1. zinc-blende gallium arsenide (#216), aluminum at the gallium position (Al_Ga), 1e20 neutral defects per cm³ at 300 K, in the relaxation time approximation: PBEsol (partly with r2SCAN force constants) + T-matrix and Boltzmann transport (remark: the same calculation in r2SCAN missed its lab check) frequency below which phonons contribute 50% of κ_L 1.5 THz, phonon mean free path Λ corresponding to a normalized cumulative thermal conductivity of 50% 240 nm
2. clean m-ZrO2(-111), surface Zr atom (bonded to 6 O, and to O of the adsorbate; 1.2 Å below the adsorbate-free surface's top heavy atom) beside reacted H2O (split into OH (on Zr) and H (on O)), surface concentration Γ = 0.75 nm⁻²: HSE06 ΔSCF on r2SCAN+rVV10 geometries (remark: its lab check passed, but had no case like this; its calibration, in a metal, may not carry over; other products may be lower; less sure for a transition metal in a compound) Zr 3d5/2 core-electron binding energy (CEBE) from the adsorbate-free substrate's vacuum level on a scale anchored to one measured line 186.60 eV
3. clean α-Al2O3(0001) surface, ordered monolayer of the carboxylic acid C13H23F3O2 (R-COOH → RCOO* + H*, R = 12,12,12-trifluorododecyl, H* on a surface anion): r2SCAN+rVV10 on rev-vdW-DF2 geometries (remark: not checked against measurements; a small difference, which magnifies errors; at one density or more, includes a rearrangement of the surface; at one density or more, a surface atom has sunk, which raises the work function, and another form may be as low) reaction energy per additional molecule as coverage goes from 3.41 to 3.83 nm⁻² (negative if favourable) -4.0 eV
4. the reaction NiCp(NO)* → Ni(Cp)* + NO* on Ni(111): rev-vdW-DF2 Ni-N bond length in the transition state (breaking bond) 2.29 Å, absolute value of the transition-state imaginary frequency, frozen slab 296 cm^-1, net QTAIM charge on the adsorbate in the transition state -0.40 e, zero-point energy correction to the forward activation energy -0.04 eV
5. gas-phase dissociation GaEt3 → GaEt2 + C2H5: CCSD(T)//ωB97X-D3(BJ) (remark: not checked against measurements) dissociation energy at 0 K 3.06 eV
6. NH3/Cu2O(111), clean surface, coverage 0.81 × 10¹⁴ cm⁻², molecular state: HSE06-D3//r2SCAN+rVV10 electronic adsorption energy ΔE_ads, exothermic negative -1.69 eV
7. Mg adatom on a free-standing graphene monolayer with one missing C atom: RPBE on r2SCAN+rVV10 geometries (remark: not checked against measurements) permeation barrier across the sheet, referenced to the landing site 2.70 eV
8. B–N bond cleavage in adsorbed BN on Ir(211), leaving B* and N*: harmonic transition-state theory on RPBE//rev-vdW-DF2 (remark: the barrier may be too low, as DFT didn't follow the whole path) log10 of the forward rate constant in s⁻¹ at 200 °C 0.0, log10 of the forward rate constant in s⁻¹ at 300 °C 2.3, log10 of the forward rate constant in s⁻¹ at 400 °C 3.9, lg(k_rev/s⁻¹) at 300 °C, site-normalised, unit coverages 0.9
9. thermal ALD of Al3Ti on Al-terminated Al3Ti(110) from Ti(CH3)2Cp2, then AlI3, then H2, doses: 10 Pa for 2 s then 100 Pa for 10 s then 100 Pa for 10 s, with 5 s purges: a mean-field microkinetic model on r2SCAN+rVV10//rev-vdW-DF2 (worse than guessing on published processes) (remark: this model missed its lab check; the model has no sink for the precursor's carbon, so any that stays limits growth; no growth of Al3Ti, with solid TiC favoured; that may be false, as this functional puts deposition too far uphill) net Al GPC at 100 °C 0.00 atoms/nm², net Ti GPC at 100 °C 0.00 atoms/nm²
10. Ru(0001) with its terrace covered by 8.9 F per nm², etch step *RuOF2 + *F → RuOF3(g) (the Ru is an adatom, and takes F from the terrace), lateral cell area of 1.01 nm²: transition-state theory on RPBE//r2SCAN+rVV10 (remark: not checked against measurements; the products lie above the transition state) log10(k [s⁻¹]) of the activated step at 25 °C 5.5, log10(k [s⁻¹]) of the activated step at 250 °C 8.8, log10(k [s⁻¹]) of the activated step at 600 °C 10.6
11. reactant complex of the gas-phase reaction HfCp2Cl2 + HOSiH2OSiH2OH → Hf(OSiH2OSiH2OH)Cp2Cl + HCl, singlet; path: proton relay through the neighboring OH; second reactant: a molecular model of a pair of neighbouring silanols; surface modeled: silica: r2SCAN-D4//ωB97X-D3(BJ) (remark: not checked against measurements) relative enthalpy ΔH at 298 K (isolated reactants taken as zero) -45.3 kJ/mol
12. ZrAl (Cmcm), Zr on Al's site: LAK + defect scattering theory (remark: not checked against measurements) Δρ_0,avg/c in the dilute limit 38.9 μΩ cm per at.%
13. isolated Cu adatom on Mo(110) with 25% Co in the top layer: transition-state theory on PBEsol (remark: not checked against measurements; the added element's arrangement is assumed; the prefactor is assumed, and may be tenfold off) exchange frequency per pathway with a surface atom at 25 °C 4.2e-08 s⁻¹, exchange frequency per pathway with a surface atom at 100 °C 0.00041 s⁻¹, exchange frequency per pathway with a surface atom at 250 °C 14 s⁻¹, exchange frequency per pathway with a surface atom at 400 °C 4600 s⁻¹
14. h-boron nitride, hydrogen–vacancy defect pair (H_i–V_B), at the measured lattice, charge -1, spin 1/2, about C2v symmetry, nucleus: N with 3 B at 1.44 to 1.48 Å, 2.46 Å from the atom with the most spin, mean of 2 alike: HSE06 ¹⁴N Fermi contact hyperfine constant 8.06 MHz, ¹⁴N dipolar HFCC A_dip (A∥ = A_iso + 2A_dip) 1.45 MHz, e²Qq/h (¹⁴N) -0.15 MHz, electric field gradient asymmetry parameter 0.52, ∫(ρ↑ − ρ↓) dV over the atom's Voronoi cell 0.022 electrons, atomic s spin population ρ_s (PAW sphere) 0.003 electrons
15. amorphous TiO2 with 4.1 OH per nm², MoCl5 adsorbed on a full inhibitor layer of bis(dimethylamino)dimethylsilane (bound by SiMe2(NMe2)2 + H* → SiC4H12N* + C2H7N; 2.0 per nm²), less one molecule per cell,, 1.46 nm² cell: rev-vdW-DF2//r2SCAN+rVV10 (remark: not checked against measurements; one patch of a glass that a learned potential made) molecular ΔE_ads (negative for binding) -1.27 eV
16. single gas-phase pair of neutral W atoms, lowest-lying state found, measured from the free-atom dissociation limit: scalar-relativistic r2SCAN (remark: not checked against measurements; lacks spin-orbit coupling, which matters here) interatomic potential energy U(r) at r = 1.1 Å 155.8 eV, interatomic potential energy U(r) at r = 1.2 Å 91.70 eV, interatomic potential energy U(r) at r = 1.3 Å 52.72 eV, interatomic potential energy U(r) at r = 1.4 Å 28.86 eV, interatomic potential energy U(r) at r = 1.5 Å 14.39 eV, interatomic potential energy U(r) at r = 1.6 Å 5.811 eV
17. Al(111) with 3.6 I per nm² on its terrace, etch step *AlI + *I → AlI2(g) (the Al is an adatom, and takes I from the terrace), 1.10 nm² cell: RPBE//r2SCAN+rVV10 (remark: not checked against measurements; another form of the site takes a further ligand with no barrier; other bonds change too) reaction energy to the adsorbed products, before desorption -0.21 eV
18. amorphous InGaZnO4 of low density (4.75 g/cm³), In atom (neighbours O at 2.05, 2.06, 2.07 and 2.11 Å; nearest metal Ga at 2.89 Å; 2.97 Å from the defect) at an O vacancy (charge +2; the missing O was bonded to 2 In and 2 Zn; nearest metals Zn at 1.9 Å, Zn at 2.3 Å, In at 2.3 Å, In at 3.0 Å and Zn at 3.3 Å): r2SCAN (remark: such values missed their lab check, which had only other elements; a learned potential made the glass; the structure isn't a minimum in HSE06; includes a lasting rearrangement of the glass) ¹¹⁵In C_Q 322 MHz, quadrupolar asymmetry parameter η_Q 0.83
19. amorphous Ga2O3, O atom (bonded to 3 Ga; 2.70 Å from the defect) at an O vacancy holding one H (charge +1; as H on metal; the missing O was bonded to 3 Ga; nearest metals Ga at 1.7 Å, Ga at 1.9 Å, Ga at 2.1 Å, Ga at 3.3 Å and Ga at 3.4 Å): HSE06 on r2SCAN geometries (remark: such values missed their lab check; a learned potential made the glass) C_Q (e²qQ/h) of ¹⁷O 6.76 MHz
20. diffusion of the Mo vacancy in bulk C11b MoSi2: RPBE (remark: not checked against measurements) migration energy (E_m) 5.33 eV
21. [Co(H2O)6]²⁺ + I⁻ = [CoI(H2O)5]⁺ + H2O in aqueous solution: PBE0-D3(BJ)/SMD//B3LYP-D4 with no outer waters (remark: the same calculation in ωB97M-V/SMD missed its lab check; the method's mean absolute error on like measurements is 8.8 log units) log10 of the association constant at 25 °C 3.8
22. pristine TiN (100) facet, F atom (in C4F6; bonded to C; F-C 1.30 Å; one of 2 alike) of reacted octafluorocyclobutane (split into C4F6 (on Ti) and 2 × F (on Ti)), surface concentration Γ = 0.86 nm⁻²: PBEsol ΔSCF on r2SCAN+rVV10 geometries (remark: not checked against measurements; other products may be lower; a charge-transfer final state, so the main line may lie higher) ΔE_B(F 1s) relative to C-bonded F in C4F8 gas with the surface's pre-adsorption work function added -2.70 eV
23. bixbyite In₂O₃ (Ia-3, cubic), substitutional erbium impurity at the indium site, In site with C2 symmetry, neutral charge state: r2SCAN + T-matrix and Boltzmann transport (remark: this method missed its lab check) defect concentration for a 10% reduction in lattice thermal conductivity at 300 K 2.7e+20 cm⁻³
24. freestanding HfO2 membrane with (010) faces and 6 cation layers, derived from the polar oIII polymorph (Pca2_1), polar c axis, 1 NH substituting for O per face in a 26 Å² surface cell: r2SCAN on r2SCAN+rVV10 geometries (remark: not checked against measurements) surface formation energy (mean of both faces, relative to the crystal and free NH3 and H2O at 0 K) 2.75 J m-2, energy with respect to the bulk monoclinic (P21/c) phase and isolated NH3 and H2O molecules at 0 K 815.8 meV per cation, ΔE_bulk of the parent phase relative to the m-phase (P21/c) 61.7 meV per cation, energy per O-to-NH exchange on the clean film by reaction with NH3 and loss of H2O (products minus reactants) 1.107 eV